First-principles data

α-cristobalite SiO2(101) with 4.9 single silanols per nm², C atom (bonded to 2 H, N and C) of intact adsorbed AlH3(NEtMe2), coverage 0.61 per nm² / r2SCAN on r2SCAN+rVV10 geometries / Bader charge on C in the ground state 0.33 e / Bader charge on C in the core-hole state, including the charge of the hole -0.77 e / increase in the adsorbate's Bader electron population with the core hole (an overestimate of the charge transfer) 0.06
bare Ru(0001), C atom (in C4H12N2Si; bonded to 3 H and N; one of 4 alike) of reacted SiH2(NMe2)2 (split into C4H13N2Si (on Ru) and H (on Ru)), coverage 0.99 per nm² / r2SCAN on r2SCAN+rVV10 geometries (remark: other products may be lower; the hole is probably overscreened in this small cell; a charge-transfer final state, so the main line may lie higher) / Bader charge on C in the core-hole state, including the charge of the hole -0.77 e / increase in the adsorbate's Bader electron population with the core hole (an overestimate of the charge transfer) 0.55